SOGGA gives ordered Hf0.5Ti0.5SSe in P2/m, no. 10 a density of states within about 0.4 eV of the Fermi energy of 0.211 states/eV per atom. HSE06 hybrid DFT gives a neutral Au vacancy (14-fold site) in CaAu6Ge2 in P4/mmm, no. 123 (36-atom cell) a density of states within about 0.4 eV of the Fermi energy of 0.265 states/eV per atom. rVV10 gives a neutral Ta vacancy in TaRu3 in P6_3/mmc, no. 194 (24-atom cell) a density of states within about 0.4 eV of the Fermi energy of 1.224 states/eV per atom. optB86b-vdW gives a Bi-for-Sn substitution (site 1 of 3) in ordered Sn0.375Ge0.625 in Pmm2, no. 25 (1 in 12) a density of states within about 0.4 eV of the Fermi energy of 0.183 states/eV per atom. HSEsol gives Au6Si in R-3 a density of states within about 0.4 eV of the Fermi energy of 0.238 states/eV per atom. vdW-DF-C09 gives Zr4AuGa in P4/mcc a density of states within about 0.4 eV of the Fermi energy of 1.214 states/eV per atom. r2SCAN+SOC gives W substituting for Sc in Heusler ScPd2Sn in Fm-3m (1 in 8) a density of states within about 0.4 eV of the Fermi energy of 0.434 states/eV per atom. DFT (PBEsol) predicts that Cu3Ga in Pmmn, no. 59 has a density of states within about 0.4 eV of the Fermi energy of 0.294 states/eV per atom. MS-PBEl gives Ta3Sn in Pm-3n a density of states within about 0.4 eV of the Fermi energy of 0.972 states/eV per atom. r2SCAN+SOC predicts that a neutral C interstitial in CaTaGe in P4/nmm (24-atom cell) has a density of states within about 0.4 eV of the Fermi energy of 0.249 states/eV per atom. r2SCAN meta-GGA predicts that a Ba-for-La substitution in Ca3LaPd4 in P4/mmm, no. 123 (1 in 4) (remark: doubtful) has a density of states within about 0.4 eV of the Fermi energy of 0.325 states/eV per atom. HISS gives Ga substituting for Si (site 3 of 3) in Ti3Ta3Si4 in C2 (1 in 12) a density of states within about 0.4 eV of the Fermi energy of 0.270 states/eV per atom.